DFT results

Compound & Symmetry & System & Theory & Remark & Result \\
\hline
(0 0 1)-oriented Sm3SbO3 surface & C2/m, no. 12 & 10.5 Å thin film & DFT (PBEsol) & - & near-Fermi-level density of states (DOS, window half-width ≈ 0.2 eV) 3.787 states/eV per atom; spin polarisation in the vicinity of the Fermi level 98.60 %; largest local spin magnetic moment μ_spin 5.134 Bohr magnetons \\
(0 0 1)-oriented Ti2CoS4 surface & C2/m, no. 12 & 15.3 Å thin film & hybrid DFT (HSE06) & - & near-Fermi-level density of states (DOS, window half-width ≈ 0.2 eV) 0.382 states/eV per atom \\
(0 0 1)-oriented CoHf2N2 surface & I4/mmm, no. 139 & 17.4 Å thin film & DFT (PBEsol) & - & near-Fermi-level density of states (DOS, window half-width ≈ 0.2 eV) 0.388 states/eV per atom \\
(11-20)-oriented Cu6Ag surface & R-3, no. 148 & 10.2 Å thin film & r2SCAN+SOC & - & near-Fermi-level density of states (DOS, window half-width ≈ 0.2 eV) 0.323 states/eV per atom \\
TiLaGe & P4/nmm, no. 129 & - & DFT (r2SCAN) & - & near-Fermi-level density of states (DOS, window half-width ≈ 0.2 eV) 0.822 states/eV per atom; spin polarisation in the vicinity of the Fermi level -22.22 %; largest local spin magnetic moment μ_spin 0.748 Bohr magnetons \\
(0 0 1)-oriented AuLa2 surface & Pnma, no. 62 & 14.1 Å thin film & r2SCAN+SOC & - & near-Fermi-level density of states (DOS, window half-width ≈ 0.2 eV) 1.032 states/eV per atom \\
(1 0 0)-oriented V2Ti3ZrC6 surface & C2/m, no. 12 & 13.7 Å thin film & r2SCAN+D3(BJ)-ATM+SOC & - & near-Fermi-level density of states (DOS, window half-width ≈ 0.2 eV) 0.387 states/eV per atom \\
VMgN2 & R-3m, no. 166 & - & r2SCAN+D3(BJ)-ATM & - & near-Fermi-level density of states (DOS, window half-width ≈ 0.2 eV) 0.217 states/eV per atom; mean Fermi velocity ⟨vF⟩ 2.111 10⁵ m/s; spin polarisation in the vicinity of the Fermi level 70.97 %; largest local spin magnetic moment μ_spin 0.894 Bohr magnetons \\
(11-20)-oriented In5Te2SeS2 surface & R-3m, no. 166 & 8.3 Å thin film & DFT (r2SCAN) & - & near-Fermi-level density of states (DOS, window half-width ≈ 0.2 eV) 0.342 states/eV per atom \\
(0 0 1)-oriented D0a Ni3Mo surface & - & 8.8 Å thin film & DFT (r2SCAN) & - & near-Fermi-level density of states (DOS, window half-width ≈ 0.2 eV) 0.750 states/eV per atom \\
BaNiAuP & P4/nmm & (100) surface, 5.8 Å film & HISS & - & near-Fermi-level density of states (DOS, window half-width ≈ 0.2 eV) 0.261 states/eV per atom \\
HfZr2C3 & P-3m1 & - & r2SCAN+rVV10+SOC & - & near-Fermi-level density of states (DOS, window half-width ≈ 0.2 eV) 0.126 states/eV per atom \\
HfPdAgAl & F-43m & (110) surface, 6.8 Å film & hybrid DFT (HSE06) & doubtful & near-Fermi-level density of states (DOS, window half-width ≈ 0.2 eV) 0.575 states/eV per atom \\
BiInAuNi3 & P3m1, no. 156 & - & AM05 & - & near-Fermi-level density of states (DOS, window half-width ≈ 0.2 eV) 0.471 states/eV per atom \\
(0 1 0)-oriented Nb5Te surface & Cmmm, no. 65 & 13.7 Å thin film & DFT (r2SCAN) & - & near-Fermi-level density of states (DOS, window half-width ≈ 0.2 eV) 0.876 states/eV per atom \\
MnFe2Ga & Immm & (010) surface, 4.0 Å film & HISS & - & near-Fermi-level density of states (DOS, window half-width ≈ 0.2 eV) 0.305 states/eV per atom; spin polarisation in the vicinity of the Fermi level 23.77 %; largest local spin magnetic moment μ_spin 4.231 Bohr magnetons \\
(0 1 0)-oriented Zn2NiSc3 surface & Cmmm, no. 65 & 20.6 Å thin film & rVV10 & - & near-Fermi-level density of states (DOS, window half-width ≈ 0.2 eV) 0.855 states/eV per atom \\
(11-20)-oriented InAuSb surface & P3m1, no. 156 & 10.1 Å thin film & SOGGA & - & near-Fermi-level density of states (DOS, window half-width ≈ 0.2 eV) 0.516 states/eV per atom \\
PtSTe & P2_1/m, no. 11 & - & DFT (PBEsol) & - & near-Fermi-level density of states (DOS, window half-width ≈ 0.2 eV) 0.324 states/eV per atom \\
Ni7Cu2 & P-31m & (11-20) surface, 8.5 Å film & DFT (PBEsol) & - & near-Fermi-level density of states (DOS, window half-width ≈ 0.2 eV) 1.547 states/eV per atom; spin polarisation in the vicinity of the Fermi level -73.81 %; largest local spin magnetic moment μ_spin 0.703 Bohr magnetons \\
Sn2Pd6Si & - & (10-10) surface slab, around 12 Å in thickness, indices relative to the ordered structure's axes, outermost Pd exchanged for Ni & HISS+SOC & - & near-Fermi-level density of states (DOS, window half-width ≈ 0.2 eV) 0.224 states/eV per atom \\
U3Si & I4/mcm & - & hybrid DFT (HSE06) & - & near-Fermi-level density of states (DOS, window half-width ≈ 0.2 eV) 1.034 states/eV per atom \\
(1 1 0)-oriented AgPd2Sb surface & Fm-3m, no. 225 & 9.1 Å thin film & r2SCAN+SOC & doubtful & near-Fermi-level density of states (DOS, window half-width ≈ 0.2 eV) 0.461 states/eV per atom \\
(1 0 1)-oriented Zn5Hf4Sc surface & P4/mmm, no. 123 & 9.6 Å thin film & hybrid DFT (HSE06) & - & near-Fermi-level density of states (DOS, window half-width ≈ 0.2 eV) 0.577 states/eV per atom \\